Computed values

- Co₄Sb₅As₃ in P1, triclinic: DFT-r2SCAN density 8.08 g/cc, decomposition energy (negative if stable) 75 meV per atom, E_coh per atom 3.47 eV per atom, electronic DOS g(E_F) 0.16 per eV per atom
- SrZnSb₂ (strontium zinc antimonide) in Pnma, orthorhombic: r2SCAN+rVV10 density 5.97 g/cc, decomposition energy (negative if stable) -13 meV per atom, E_coh per atom 3.00 eV per atom, electronic DOS g(E_F) 0.05 per eV per atom
- Co₄BP₃ in Pm, monoclinic: DFT-r2SCAN density 6.76 g/cc, decomposition energy (negative if stable) 75 meV per atom, E_coh per atom 4.79 eV per atom, electronic DOS g(E_F) 0.18 per eV per atom
- EuMg intermetallic in Cmcm, orthorhombic: DFT-PBE density 4.54 g/cc, decomposition energy (negative if stable) 55 meV per atom, E_coh per atom 1.78 eV per atom, electronic DOS g(E_F) 0.88 per eV per atom
- BaCaSb in P-62m: r2SCAN+rVV10 density 4.55 g/cc, decomposition energy (negative if stable) 96 meV per atom, E_coh per atom 3.47 eV per atom, electronic DOS g(E_F) 0.29 per eV per atom
- Y₂CoGe₂ (yttrium cobalt germanide) in C2/m, monoclinic: DFT-PBE density 6.38 g/cc, decomposition energy (negative if stable) 0 meV per atom, E_coh per atom 4.94 eV per atom, electronic DOS g(E_F) 0.63 per eV per atom
- CsTlHfO₃ (cesium thallium hafnium oxide) in I4mm, tetragonal: DFT-r2SCAN density 6.95 g/cc, E_coh per atom 5.40 eV per atom
- HfTiNb₂Ge (hafnium titanium niobium germanide) in I4̄m2, tetragonal: DFT-r2SCAN density 8.97 g/cc, decomposition energy (negative if stable) 61 meV per atom, E_coh per atom 5.95 eV per atom, electronic DOS g(E_F) 0.77 per eV per atom